Computed values

- a-In-Zn-O (cation ratio In:Zn = 2:1), O atom (bonded to 4 In at 2.15 to 2.22 Å), undefected host, quenched structure no. 7: r2SCAN with semicore states (remark: such values missed their lab check; a learned potential made the glass; the sign means little, as η is near 1) C_Q(¹⁷O) -1.20 MHz
- bixbyite indium oxide (space group Ia-3, no. 206), Ga_In-C_O associate, charge +3, spin 1/2, on the In site with 6 O at a mean 2.19 Å, about C1 symmetry, nucleus: Ga with 3 O at 1.85 to 1.86 Å and 1 C at 1.91 Å, part of the defect, 3.31 Å from the atom with the most spin: DFT-HSE06 (remark: probably depends on the cell's size; the isotropic part lacks core polarization) isotropic hyperfine parameter a(⁶⁹Ga) 6.38 MHz, axial hyperfine coupling constant b of ⁶⁹Ga (with A∥ = a + 2b) 4.76 MHz